First-principles data

When Sc$_3$Ni$_3$Zn$_8$ in #71 is calculated with r²SCAN, the colour CIELAB (L*) is 83, the colour CIELAB (a*) is 0.00, the colour CIELAB (b*) is 8 and the colour CIELAB (C*) is 8. We ran r²SCAN+rVV10 on indium selenide bromide in #14 and found that its volume is 28.4 Å³/atom. We ran HSE06 on CsCe2Br7 in Pnma and found that its sizes of the largest moments within atomic spheres (Ce) is 0.99 μB. When ZnCoPdO$_4$ in #74 is calculated with r²SCAN+U, the net magnetic moment is 0.00 μB/atom. We ran r²SCAN on W$_4$B$_3$ in #12 and found that its reflectance (450 nm) is 46 %, its reflectance (550 nm) is 54 %, its reflectance (633 nm) is 64 % and its reflectance (650 nm) is 65 %. We ran r²SCAN on SrPt$_3$Cu$_2$ in #191 and found that its field gradient Vzz (Sr) is 2.59 ×10²¹ V/m², its field gradient's asymmetry (Sr) is 0.00, its quadrupole coupling size (Sr) is 19.1 MHz, its highest NQR line (Sr) is 3.19 MHz, its field gradient Vzz (Cu) is -5.69 ×10²¹ V/m² and its field gradient's asymmetry (Cu) is 0.00. When Na$_3$LuI$_6$ in #5 is calculated with r²SCAN+rVV10, the calculated least direct gap with spin-orbit coupling is 3.79 eV. We ran r²SCAN+rVV10 on BiPaS4 in C2/m and found that its mean Bader basin volume (Bi) is 22.3 Å³, its mean Bader basin volume (Pa) is 19.0 Å³ and its mean Bader basin volume (S) is 30.5 Å³. When BaGdF5 in C2/c is calculated with r²SCAN, the electrons per atom (filled shells, Ba 5p) is 5.9, the band centre from the valence band top (filled shells, Ba 5p) is -8.54 eV, the electrons per atom (filled shells, Gd 5d) is 1.0, the band centre from the valence band top (filled shells, Gd 5d) is -2.25 eV, the electrons per atom (filled shells, Gd 4f) is 7.1 and the band centre from the valence band top (filled shells, Gd 4f) is -0.65 eV. We ran r²SCAN on Pd$_{12}$PtBi$_3$ in #123 and found that its colour CIELAB (L*) is 85, its colour CIELAB (a*) is -2, its colour CIELAB (b*) is 2 and its colour CIELAB (C*) is 2. When CoNiZn6 in I4/mmm is calculated with r²SCAN, the quadrupole coupling size (Ni) is 6.76 MHz and the highest NQR line (Ni) is 3.39 MHz. We ran r²SCAN on Ti$_5$Ru$_6$As in #71 and found that its mean Bader basin volume (Ti) is 9.0 Å³, its mean Bader basin volume (Ru) is 18.4 Å³ and its mean Bader basin volume (As) is 15.1 Å³. We ran r²SCAN+rVV10 on Rb3BiBr6 in Pnma and found that its formation energy is -1.57 eV/atom. We ran r²SCAN+U shifted to the HSE06 gap on MgGaVO4 in P41 and found that its onset of direct absorption at 1 per μm is 3.26 eV, its calculated onset above band gap is 0.01 eV, its onset of direct absorption at 10 per μm is 3.31 eV, its direct absorption at 589 nm is 0.00 per μm and its efficiency of an ideal solar cell 0.5 μm thick by direct absorption is 2.1 %. We ran r²SCAN on the 121Sb Mössbauer parameters of Ti$_5$NbSb$_2$ in #115 and found that its isomer shift against InSb (Sb) is 3.03 mm/s, its quadrupole coupling (Sb) is -0.31 mm/s, its field gradient Vzz (Sb) is 0.71 ×10²¹ V/m² and its field gradient's asymmetry (Sb) is 0.89. We ran r²SCAN on NdAuIn in P-62m and found that its unscreened plasma energy of free electrons is 3.16 eV, its least unscreened plasma energy over polarisations is 2.10 eV, its lowest plasmon is 12.35 eV, its sunlight absorbed by an opaque piece is 43 %, its daylight through a 10 nm film is 23 % and its width of hyperbolic range is 0.16 eV.